- one additional Br atom incorporated in an amorphous MoN matrix, in one cell, at the most stable site, with nearby atoms Mo 2.63, Mo 2.63, Mo 2.72, N 2.98, N 3.00 Å away: r2SCAN meta-GGA (remark: a most stable site has a host atom moved to another place, and a lower one may have been missed; a learned potential made the glass) lowest of the three normal-mode frequencies of bromine in a rigid host 109 cm-1, Br local vibrational mode (LVM) frequency (middle of three, fixed host) 135 cm-1, Br vibrational frequency (frozen host, highest of three modes) 203 cm-1